| formula | space group | system | theory | remark | result |
|---|---|---|---|---|---|
| rhombohedral PtNiPb2O6 | R3, rhombohedral | neutral O vacancy (site 2 of 2), simulation box of 40 atoms | DFT-HSE06 | not the ground state | D(E) averaged from about 0.4 eV below to about 0.4 eV above EF 0.049 states/eV per atom; DOS spin polarization near EF -21.53 %; net spin magnetisation per cell 8 Bohr magnetons; maximum local spin moment 1.735 Bohr magnetons |
| orthorhombic Ti8SnGeN4O2 | Imm2, orthorhombic | - | DFT (LDA) | - | D(E) averaged from about 0.4 eV below to about 0.4 eV above EF 0.511 states/eV per atom |
| tetragonal Ba2MgAg3Sn4 | P-4m2, tetragonal | neutral Mg antisite on the Ag site (5-fold site), simulation box of 30 atoms | DFT-r2SCAN | - | D(E) averaged from about 0.4 eV below to about 0.4 eV above EF 0.402 states/eV per atom |
| cubic Y6In2CO | Fm-3m, cubic | - | HISS | - | D(E) averaged from about 0.4 eV below to about 0.4 eV above EF 0.373 states/eV per atom |
| tetragonal Ti2NbRh3 | P4/mmm, tetragonal | neutral Nb vacancy, simulation box of 24 atoms | DFT-r2SCAN | - | D(E) averaged from about 0.4 eV below to about 0.4 eV above EF 0.836 states/eV per atom |
| Nb2Pd4InGa | Pmmm | - | optB88-vdW | - | D(E) averaged from about 0.4 eV below to about 0.4 eV above EF 0.651 states/eV per atom |
| tetragonal Cs2TaClBr5 | I4mm, tetragonal | Te-on-Cl substitution, sublattice concentration 1/4 | r²SCAN+D3(BJ)-ATM | - | D(E) averaged from about 0.4 eV below to about 0.4 eV above EF 0.689 states/eV per atom |
| gray tin (Sn) | - | substitutional Lu, Lu doping level: 12.5% | DFT-PBEsol | - | D(E) averaged from about 0.4 eV below to about 0.4 eV above EF 0.662 states/eV per atom |